DFT results

compound  symmetry  system  theory  result
C3H5N3O8  Cmc21, orthorhombic  -  r2SCAN+D3(BJ)  distance from C to its farthest first-shell neighbor 1.087 Å
C10H7Sb3  P-1  at 3 GPa  rVV10  distance from C to its farthest first-shell neighbor 1.434 Å; ΔV/V -15.81 %
C24H12 (coronene)  P21/c, monoclinic  at 6 GPa  HSE06+D3  distance from C to its farthest first-shell neighbor 1.412 Å; ΔV/V -20.16 %
C4H12I4N2  P-1, triclinic  at 3 GPa  HSE06 hybrid DFT  distance from C to its farthest first-shell neighbor 1.090 Å; ΔV/V -20.67 %